[a dielectric-dependent hybrid + SOC] Ca0.5Pb0.5Zr0.25Hf0.75O3/SrZrO3 heterojunction on a (001) SrZrO3 substrate (remark: this method failed a lab check: barrier for electrons): electron barrier from the first layer into the second = 0.127 eV
[a dielectric-dependent hybrid + SOC] Sr0.5Pb0.5Zr0.25Ti0.75O3/CaZr0.25Sn0.75O3 heterojunction on a (001) Sr0.5Pb0.5Zr0.25Ti0.75O3 substrate (remark: this method failed a lab check: barrier for electrons): electron barrier from the first layer into the second = 1.295 eV
[HSE06 + SOC] CdS0.625Te0.375/Zn0.0625Cd0.9375Se on GaSb(001): electron barrier from the first layer into the second = -0.185 eV, hole barrier from the first layer into the second = 0.290 eV, calculated first layer's gap = 1.297 eV, calculated second layer's gap = 1.402 eV
[HSE06 + SOC] SiGe (Ge content 28.125%)/SiGe (Ge content 50%) heterojunction on a (110) Si0.5Ge0.5 substrate: electron barrier from the first layer into the second = 0.135 eV, hole barrier from the first layer into the second = -0.136 eV, calculated first layer's gap = 0.993 eV, calculated second layer's gap = 0.991 eV